When a surface Si atom (bonded to 3 Co and 2 Si, and to N of the adsorbate; 0.1 Å above the adsorbate-free surface's top heavy atom) beside intact adsorbed Al(NMe2)3 on CoSi2(111) without adsorbates, its outer trilayer consisting of one Co plane between two Si planes (surface coverage 0.91 nm⁻²) is calculated with r2SCAN+rVV10, the minimum bond distance r_min(Si–Co) is 2.29 Å, the longest Si-Co bond distance is 2.31 Å, the smallest bonded Si–Si distance is 2.58 Å, the max. Si-Si bond distance is 2.62 Å and the Si–N bond length to the adsorbate is 1.91 Å.